Within PET-MAD-S 1.6 (machine-learned potential), Sn2Cd3Se3Te2 (R-3m) is found to have a volume of 26.8 Å³ per atom.

Within GGA-PBEsol, ScSbY₂O₆ (No. 146) is found to have an enthalpy of formation of -3.01 eV per atom.